Simulation summary

When the (010) surface of PtLu2 (Pnma) (6.9 Å thin film) is calculated with DFT (r2SCAN), the density of states within about 0.4 eV of the Fermi level is 0.995 states/eV per atom.

When the point defect In_Mg in Zn4MgCa2Ge3 (P-4m2) (substitution level 1/4) is calculated with hybrid DFT (HSE06), the density of states within about 0.4 eV of the Fermi level is 0.169 states/eV per atom.

We ran hybrid DFT (HSE06) on In3Sn (Pm-3m) (remark: doubtful) and found that its density of states within about 0.4 eV of the Fermi level is 0.492 states/eV per atom.

When Ir4Mo11Ta (P1) (long dopant–dopant distance) is calculated with rev-vdW-DF2, the density of states within about 0.4 eV of the Fermi level is 1.026 states/eV per atom.

We ran DFT-PBEsol on the point defect Sc_Sr (site 3 of 4) in Ca3Sr7 (C2/m) (with 7.14% scandium) and found that its density of states within about 0.4 eV of the Fermi level is 1.495 states/eV per atom.

When the point defect Ta_Zr in Zn2Co2Ir2TiZr (P-4m2) (substitution level 1/4) is calculated with r2SCAN+SOC, the density of states within about 0.4 eV of the Fermi level is 0.452 states/eV per atom.

We ran DFT-PBEsol on the point defect Cd_Sb (4-fold site) in Pd4Sr2PSb3 (P-4m2) (substitution level 1/12) and found that its density of states within about 0.4 eV of the Fermi level is 0.486 states/eV per atom.

When the neutral point defect V_Y in AlNiIrY2 (Imm2) (supercell size: 30 atoms) is calculated with BEEF-vdW, the density of states within about 0.4 eV of the Fermi level is 0.697 states/eV per atom.

We ran rVV10 on the neutral point defect Vac_Te (site 2 of 3) in V2W2S5Te3 (P3m1) (supercell size: 36 atoms) and found that its density of states within about 0.4 eV of the Fermi level is 0.396 states/eV per atom, its spin polarisation near the Fermi level is -21.43 %, its net spin moment of the cell is 4.776 μB and its largest spin moment on one atom is 0.815 μB.

We ran v2-sregTM on Al3CuRu2 (P4/nmm) and found that its density of states within about 0.4 eV of the Fermi level is 0.326 states/eV per atom.

We ran DFT-PBEsol on V3HfO8 (Pmmm) and found that its density of states within about 0.4 eV of the Fermi level is 0.563 states/eV per atom, its spin polarisation near the Fermi level is 91.43 % and its largest spin moment on one atom is 0.947 μB.

We ran HSE06+D3(BJ) on ZrTi3Te8 (R-3m) and found that its density of states within about 0.4 eV of the Fermi level is 0.266 states/eV per atom.

When Zn3AuPd5Mg3 (Imm2) is calculated with hybrid DFT (HSE06), the density of states within about 0.4 eV of the Fermi level is 0.237 states/eV per atom.

When PbSn2Pd9 (P-3m1) is calculated with SCAN+rVV10, the density of states within about 0.4 eV of the Fermi level is 0.448 states/eV per atom and the energy of mixing from Pd3Sn and Pd3Pb in the Pm-3m structure is 2.147 meV/atom.

When a neutral Ga-on-Ta antisite in TaPd9Ga2 (P4/mmm) (48-atom cell) is calculated with v2-sregTM, the density of states within about 0.4 eV of the Fermi level is 0.503 states/eV per atom.

We ran hybrid DFT (HSE06) on the neutral point defect V_Ti (site 2 of 3) in Ti5C3P2 (R-3m) (supercell size: 40 atoms) and found that its density of states within about 0.4 eV of the Fermi level is 0.308 states/eV per atom.